hexagonal PaUW2B6 [#187]
functional: DFT-PBE
formation energy: -0.51 eV/atom

CoSe [R3m]
functional: DFT (r2SCAN)
formation energy: -0.18 eV/atom
experiment: CoSe (P63/mmc): formation enthalpy -14.6 kcal/mol (298 K)

orthorhombic SmPtH5 [#26]
functional: DFT (r2SCAN)
formation energy: -0.47 eV/atom

cubic Mg6PtO8 [#225]
functional: DFT (r2SCAN)
formation energy: -2.53 eV/atom

tetragonal Ti6Os2Zn [#139]
functional: r²SCAN+rVV10
formation energy: -0.41 eV/atom

tetragonal Ti2MnFeCo4 [#123]
functional: DFT (r2SCAN)
formation energy: -0.35 eV/atom

Ca2Ni12As7 [P-6]
functional: DFT (r2SCAN)
formation energy: -0.49 eV/atom

tetragonal Mn4Bi2N [#141]
functional: DFT (r2SCAN)
formation energy: 0.04 eV/atom

hexagonal BaPbHgF6 [#174]
functional: DFT (r2SCAN)
formation energy: -2.75 eV/atom

rhombohedral TlOBr [#166]
functional: vdW-DF3-opt2
formation energy: -0.62 eV/atom

orthorhombic Na2Ag2SiS4 [#70]
functional: r²SCAN+rVV10
formation energy: -0.80 eV/atom

RbNaCdO2 [I-4m2]
functional: DFT (r2SCAN)
formation energy: -1.22 eV/atom

tetragonal YCu2Si2 [#139]
functional: DFT (r2SCAN)
formation energy: -0.63 eV/atom

hexagonal BaRhTe [#194]
functional: DFT-PBE
formation energy: -0.90 eV/atom

Nb2VOs3 [P63/mmc]
functional: DFT (r2SCAN)
formation energy: -0.24 eV/atom

monoclinic NaNO [#12]
functional: hybrid DFT (HSE06)
formation energy: -0.69 eV/atom